Task: estimate the r²SCAN, harmonic result for SnOF2 (space group C2/c) (element: Sn).
Answer: root-mean-square displacement of Sn along one axis at 298 K by r2SCAN 0.075 Å

Q: What does r²SCAN, harmonic give for yttrium tin silicide (YSnSi) (space group Cmcm, No. 63) (element: Sn)?
A: The root-mean-square displacement of Sn along one axis at 298 K by r2SCAN is 0.095 Å.